Simulation summary

| Crystal | System | Functional | Remark | Result |
|---|---|---|---|---|
| InGaZnO$_4$ in the amorphous phase | O atom (neighbours Zn at 1.94 Å (which has 5 O), Ga at 2.00 Å (5 O), Zn at 2.05 Å (4 O), In at 2.11 Å (6 O); 2.43 Å from the defect) at interstitial H (charge -1; as H on metal; nearest metals Zn at 1.7 Å, Ga at 1.9 Å, In at 3.0 Å, In at 3.3 Å and Zn at 3.4 Å) | LAK on r2SCAN geometries | such values missed their lab check; a learned potential made the glass; usually not the lowest form at this charge | ¹⁷O NMR quadrupolar coupling parameter C_Q -2.13 MHz; η$_Q$ 0.74 |
| amorphous InGaZnO_x (In/Ga/Zn molar ratio 2/1/2) | O atom (bonded to 3 In and 1 Ga; 3.79 Å from the defect) at interstitial H (charge -1; as a hydroxyl; nearest metals Ga at 2.3 Å, In at 2.4 Å, Zn at 2.7 Å, In at 2.7 Å and Zn at 2.8 Å) | r2SCAN meta-GGA | such values missed their lab check; a learned potential made the glass; it may ionize in a larger cell; metals trap two of the electrons, and in HSE06 such forms are almost never as stable as charge +1 | ¹⁷O NMR quadrupolar coupling parameter C_Q 2.27 MHz; η$_Q$ 0.89 |
| amorphous InGaZnO_x (In/Ga/Zn molar ratio 3/1/1) | O atom (bonded to 2 In and 1 Zn; 3.41 Å from the defect) at interstitial H (charge +1; as a hydroxyl; nearest metals Ga at 2.5 Å, Zn at 2.6 Å, In at 2.7 Å, In at 2.9 Å and In at 3.1 Å) | HSE06 on r2SCAN geometries | such values missed their lab check; a learned potential made the glass | ¹⁷O NMR quadrupolar coupling parameter C_Q 4.87 MHz |
| amorphous InGaZnO_x (In/Ga/Zn molar ratio 10/1/1) | O atom (bonded to 3 In at 2.10 to 2.19 Å), melt-quench model no. 2, without defects | LAK on r2SCAN geometries | such values missed their lab check; a learned potential made the glass | ¹⁷O NMR quadrupolar coupling parameter C_Q 3.67 MHz |